PET-OMAD-S+D3(BJ) (machine-learned potential) run on WSeTe (P3̄m1), C2/m-type order, 10% pairs of dissimilar atoms finished: total energy with respect to the C2/m configuration with 65% unlike-atom pairs = 17.86 meV per atom